Simulation summary

PBEsol + dilute-defect thermodynamics run on Al3V (vanadium trialuminide) in I4/mmm, tetragonal, off-stoichiometric, +0.2 at.% V, Strukturbericht D0_22 (remark: the same calculation in r2SCAN missed its lab check on diffusion in compounds; uses lower magnetic states in which it wasn't relaxed) finished: Ea = E_f + Em for diffusion in the ab plane mediated by Al antisite-vacancy pairs at 300 °C, effective value = 8.93 eV